Ba3In4Ge2 [C2/m, monoclinic], point defect Va_In⁰ (next to 1 Ge and 2 In), 27-atom cell, from the pure elements | MACE-MPA-0 (machine-learned potential) | defect formation energy 0.9 eV
MgIrP [Pnma, orthorhombic], point defect H_i⁰, 24-atom cell, from the pure elements | DFT (PBEsol) | defect formation energy 0.6 eV
Sr2Pd4PAs3 [P-4m2, tetragonal], point defect Pd_As⁰ (4-fold site), 40-atom cell, from the pure elements | HSE06 hybrid DFT (remark: doubtful: it includes the strain energy of another functional's geometry) | defect formation energy 0.9 eV
In2Al4PSb5 [P1, triclinic], point defect Va_In⁰ (next to 1 P and 3 Sb), 24-atom cell, from the pure elements | DFT (PBEsol) (remark: doubtful) | defect formation energy 2.3 eV
Mg2FeCo3 [R-3m, rhombohedral], point defect Va_Fe⁰, 24-atom cell, from the pure elements | HSE06 hybrid DFT (remark: doubtful: it includes the strain energy of another functional's geometry) | defect formation energy 1.5 eV
ZrRh6Ge4 [P-6m2, hexagonal], point defect C_i⁰, 33-atom cell, from the pure elements | DFT (PBEsol) | defect formation energy 1.8 eV
VNCl4 [P-1, triclinic], point defect Cl_N⁰, 36-atom cell, from the pure elements | r²SCAN+D3(BJ) | defect formation energy -1.1 eV
ZnV2O4 [R3m], neutral O vacancy (site 4 of 4), 28-atom cell, from the pure elements | DFT (PBEsol) (remark: doubtful: the cell isn't fully relaxed) | defect formation energy 4.9 eV